DFT results

- Rb4HfSe4 in I-42m: evGW@r2SCAN computed band gap 4.57 eV
- manganese aluminum (MnAl) in Pm$\bar{3}$m: DFT-r2SCAN volume 13.8 Å³ per atom
- Ni$_{3}$Ag$_{6}$InSb (nickel silver indium antimonide) in Cm, +0.5% [010] uniaxial strain: SOGGA density of states within about 0.4 eV of the Fermi level 0.542 states/eV per atom
- elemental selenium (Se) in R$\bar{3}$m, at 1.5 gigapascals: revTPSS refractive index at 193 nm 1.755, extinction coefficient at 193 nm 1.059 [experiment: Se (amorphous) at ambient pressure: refractive index = 2.5]
- W$_{2}$TiS$_{5}$Te in Cm, (001)-plane biaxial strain: +1%: r2SCAN+D3(BJ) energy relative to the unstrained cell 1.254 meV/atom, mean in-plane stress, positive in tension 1.083 GPa
- BaAlBO$_{3}$F$_{2}$ in P6$_{3}$/m, at 8 gigapascals: DFT-HSE06 (remark: doubtful) hole mass (harmonic mean over directions) 4.849 m_e
- FeC$_{4}$N$_{6}$ in P4$_{2}$/mnm: DFT (LDA) mean electron effective mass 1.34 electron masses
- CuZnO2 in P3m1, +1% uniaxial strain along [1-100]: DFT-r2SCAN density of states within about 0.2 eV of the Fermi level 0.676 states/eV per atom, mean Fermi velocity 2.185 10⁵ m/s, energy relative to the unstrained cell 0.333 meV/atom, uniaxial stress, positive in tension 0.964 GPa